First-principles data

* RbAuTe (P63/mmc): PBEsol formation energy -0.6 eV per atom
* Y3CoAl3Si2 (P31m), neutral Co-on-Al antisite, 27-atom cell: r2SCAN mean outward shift of the defect site's first shell of neighbours -0.043 Å, largest shift of a host atom 0.134 Å